Formula; Symmetry; Method; Remark; Result
orthorhombic YGeSb; Cmcm, orthorhombic; DFT (r2SCAN); -; "stiffness matrix element C11 142 GPa; stiffness matrix element C12 36.4 GPa; stiffness matrix element C13 60.5 GPa; stiffness matrix element C22 113 GPa; stiffness matrix element C23 38.3 GPa; stiffness matrix element C33 144 GPa"
orthorhombic PrIr2B2; Fddd, orthorhombic; DFT (r2SCAN); -; "stiffness matrix element C44 48.0 GPa; stiffness matrix element C55 105 GPa; stiffness matrix element C66 64.1 GPa"
Ti3WIr2; Cmmm; DFT (r2SCAN); -; "stiffness matrix element C44 101 GPa; stiffness matrix element C55 103 GPa; stiffness matrix element C66 143 GPa"
orthorhombic DyPd2Ge; Pnma, orthorhombic; DFT (r2SCAN); -; "stiffness matrix element C44 39.3 GPa; stiffness matrix element C55 54.8 GPa; stiffness matrix element C66 52.9 GPa"
monoclinic V3Sb4; C2/m, monoclinic; DFT (r2SCAN); -; "stiffness matrix element C44 54.1 GPa; stiffness matrix element C55 49.4 GPa; stiffness matrix element C66 61.4 GPa; stiffness matrix element C15 -24.4 GPa; stiffness matrix element C25 5.3 GPa; stiffness matrix element C35 -15.5 GPa"
RhCu4Zn5; P4/mmm; DFT (r2SCAN); -; "stiffness matrix element C11 163 GPa; stiffness matrix element C12 136 GPa; stiffness matrix element C13 131 GPa; stiffness matrix element C33 175 GPa; stiffness matrix element C44 96.1 GPa; stiffness matrix element C66 105 GPa"
tetragonal LaMgNiSn2; P4/nmm, tetragonal; DFT (r2SCAN); -; "stiffness matrix element C11 127 GPa; stiffness matrix element C12 34.9 GPa; stiffness matrix element C13 55.7 GPa; stiffness matrix element C33 110 GPa; stiffness matrix element C44 48.7 GPa; stiffness matrix element C66 39.6 GPa"
rhombohedral ZnMn3O7; R-3, rhombohedral; r2SCAN+U+rVV10; -; "stiffness matrix element C11 343 GPa; stiffness matrix element C12 90.9 GPa; stiffness matrix element C13 61.3 GPa; stiffness matrix element C33 118 GPa; stiffness matrix element C44 15.8 GPa; stiffness matrix element C14 -2.3 GPa"
orthorhombic CuNiRhS4; Imma, orthorhombic; DFT (r2SCAN); -; "stiffness matrix element C11 179 GPa; stiffness matrix element C12 79.2 GPa; stiffness matrix element C13 87.4 GPa; stiffness matrix element C22 176 GPa; stiffness matrix element C23 90.7 GPa; stiffness matrix element C33 170 GPa"
rhombohedral Th3Au4; R-3, rhombohedral; DFT (r2SCAN); -; stiffness matrix element C15 0.5 GPa
Ca4Mg3Zn2; C2/m; DFT (r2SCAN); -; "stiffness matrix element C11 33.5 GPa; stiffness matrix element C12 28.7 GPa; stiffness matrix element C13 15.7 GPa; stiffness matrix element C22 34.9 GPa; stiffness matrix element C23 25.5 GPa; stiffness matrix element C33 36.6 GPa"
C5H16CdCl2O9P2; P-1; r2SCAN+rVV10; -; "stiffness matrix element C44 6.7 GPa; stiffness matrix element C55 6.1 GPa; stiffness matrix element C66 11.3 GPa; stiffness matrix element C14 -0.4 GPa; stiffness matrix element C15 -0.6 GPa; stiffness matrix element C16 2.5 GPa"
tetragonal NdRhSi3; I4mm, tetragonal; DFT (r2SCAN); -; "stiffness matrix element C11 203 GPa; stiffness matrix element C12 81.0 GPa; stiffness matrix element C13 86.7 GPa; stiffness matrix element C33 224 GPa; stiffness matrix element C44 68.6 GPa; stiffness matrix element C66 57.4 GPa"
Mn3Fe2W(PO4)6; P1; r2SCAN+U; -; "stiffness matrix element C24 23.0 GPa; stiffness matrix element C25 5.2 GPa; stiffness matrix element C26 -21.1 GPa; stiffness matrix element C34 7.4 GPa; stiffness matrix element C35 14.3 GPa; stiffness matrix element C36 -9.3 GPa"
tetragonal CaAu5Ga; I-4m2, tetragonal; DFT (r2SCAN); elastically unstable; "stiffness matrix element C11 33.7 GPa; stiffness matrix element C12 170 GPa; stiffness matrix element C13 86.2 GPa; stiffness matrix element C33 185 GPa; stiffness matrix element C44 7.3 GPa; stiffness matrix element C66 22.5 GPa"
hexagonal Ti6CoSe2; P-62m, hexagonal; DFT (r2SCAN); -; "stiffness matrix element C11 256 GPa; stiffness matrix element C12 103 GPa; stiffness matrix element C13 89.2 GPa; stiffness matrix element C33 244 GPa; stiffness matrix element C44 91.5 GPa"